Simulation summary

crystal & system & functional & remark & vacuum level at the polarization's positive face minus that at its negative face [eV] \\
\hline
isolated slab with 8 metal-atom layers built from bulk ferroelectric Pca21 HfO$_{2}$ in the (011) orientation & polar c axis, 1 O replaced by N on the positive surface and as many H⁺ adsorbed on the negative surface per 37 Å² cell & LDA on r2SCAN+rVV10 geometries & not checked against measurements; sensitive to the arrangement of H & 0.27 \\